Computed values

r2SCAN+rVV10 run on Ge(111), with one H on each top Ge atom, etch step (*Ge)GeBr3 + HCl(g) → *GeH + GeBr3Cl(g) (HCl breaking the last Ge-Ge back bond), 1.25 nm² cell finished: Ge-Cl distance at the transition state (a bond that the reaction forms) = 2.69 Å, Ge-H distance at the transition state (a bond that the reaction forms) = 1.92 Å, Cl-H distance at the transition state (a bond that the reaction breaks) = 1.84 Å, Ge-Ge distance at the transition state (a bond that the reaction breaks) = 3.04 Å, lower bound on the transition state's imaginary frequency = 905 cm-1